DFT results

| compound | space group | system | functional | remark | result |
|---|---|---|---|---|---|
| AlNi3 | Pm-3m | random distribution of nickel vacancies, 2.9 per 100 lattice sites, or 4% of the Ni sites, begun with parallel moments, atoms at rest, averaged over directions, two spin channels in parallel | r2SCAN + Kubo-Greenwood on PBEsol geometries | the extrapolation to zero broadening is over 20% unsure; spin mixing could raise it; spin-orbit coupling, which is left out, would probably raise it; any ferromagnetism of this host is weak, and may not be real; this functional tends to overestimate metals' moments | residual resistivity ρ_0 22.3 μΩ-cm; specific residual resistivity of the defects ρ_0/c 7.7 μΩ cm per % of sites |
| antipolar orthorhombic (Pbca) HfO2 with Al on 6.25% of the cation sites and Ta on 6.25% of the cation sites | - | clamped to the polar phase's (001) plane at 0% biaxial strain, in its own lowest orientation, one quasi-random Hf28Al2Ta2O64 cell | LDA | not checked against measurements | minimum pseudocubic lattice parameter 4.941 Å; intermediate pseudocubic lattice parameter 4.958 Å; pseudocubic long-axis length 5.178 Å |